Calculations on L10 MnPd (space group P4/mmm, no. 123) (+3% uniaxial deformation along [001], cell otherwise fixed) with r2SCAN yield an average nearest-neighbor distance of 2.746 Å, a minimum first-shell distance around Pd of 2.746 Å and a longest Pd–X distance (X = first-shell neighbor) of 2.892 Å.